{"formula": "AsGeO6Y", "sg": "#11", "xc": "r²SCAN", "formation energy from the elements [eV per atom]": -2.17}
{"formula": "B5ThY", "sg": "#14", "xc": "r²SCAN", "formation energy from the elements [eV per atom]": -0.60}
{"formula": "BaPbFeMoO6", "sg": "R3m", "xc": "r²SCAN", "formation energy from the elements [eV per atom]": -2.12}
{"formula": "lutetium dodecaboride", "sg": "#225", "xc": "r²SCAN", "formation energy from the elements [eV per atom]": -0.26}
{"formula": "GeSbZr", "sg": "#129", "xc": "vdW-DF-cx", "formation energy from the elements [eV per atom]": -0.67}
{"formula": "P4Sn3", "sg": "#215", "xc": "r²SCAN", "formation energy from the elements [eV per atom]": 0.03}
{"formula": "La2MoO6", "sg": "#142", "xc": "r2SCANh", "formation energy from the elements [eV per atom]": -3.18}
{"formula": "ordered Cd0.4Zn0.6In0.2Ga0.8AsS", "sg": "#6", "xc": "r²SCAN", "formation energy from the elements [eV per atom]": -0.65}